crystal & symmetry & system & functional & result & measured \\
\hline
rhombohedral CrRh2Ru2 & R-3m & double counting: fixed, bands: pbesol, kelvin: 600 & PBEsol+DMFT at 600 K with a fixed double counting & smaller of the magnetic-ion shares of the valence and conduction band edge states in DMFT, taken as 0 when no gap exists or a wide band sets it 0.00 % & - \\
cubic Cd2O7Ru2 & Fd-3m & (211) slab & r2SCAN & surface energy σ 1.4 J m⁻² & - \\
rhombohedral CrMn3Se6 & R-3 & - & r2SCAN & maximum local magnetic moment 4.07 Bohr magnetons; saturation magnetization 0.83 T; modulus of the electron spin polarization P(E_F) 100 %; energy by which FM order is favored over the best competing order 55 meV per magnetic atom & - \\
Lu2O3 & Pnma & - & r2SCAN & ρ 10.10 g/cm³; cohesive energy per atom 7.24 eV atom⁻¹ & Lu2O3 (phase not stated): density = 9.42 g/cm³ (cubic) \\
cubic GeRa2 & Fm-3m & - & r2SCAN & shear elastic modulus 11 GPa; E 28 GPa & - \\
GeRu2O6 & P2/c & - & r2SCAN & ρ 6.74 g/cm³; energy relative to competing phases 8 meV atom⁻¹; cohesive energy per atom 5.12 eV atom⁻¹ & - \\
triclinic O8TiV3 & P1 & - & r2SCAN+U & ρ 3.92 g/cm³; energy relative to competing phases 23 meV atom⁻¹ & - \\
tetragonal GeMn2Sr & P4/nmm & - & r2SCAN & atomic volume 22 Å³ per atom & - \\
monoclinic CaIn8Na10S20Ti & P2 & - & HSE06 & calculated bandgap energy 2.3 eV & - \\
zinc-blende LiI & F-43m & type: rock salt & the RPA on a second structure type (on r2SCAN's orbitals) & relative energy of the rocksalt phase in the random-phase approximation 11 meV atom⁻¹; abs(ΔE_RPA) relative to the B1 phase 11 meV atom⁻¹ & - \\
monoclinic AlLaO5Zr & C2 & - & r2SCAN & formation energy from the elements -3.6 eV atom⁻¹ & - \\
cubic AlN & Fm-3m & - & r2SCAN & ρ 4.14 g/cm³; cohesive energy per atom 5.65 eV atom⁻¹ & AlN (phase not stated): density = 3.26 g/cm³ (298 K, hexagonal); AlN (wurtzite, P63mc): cohesive energy = 5.83 eV per atom \\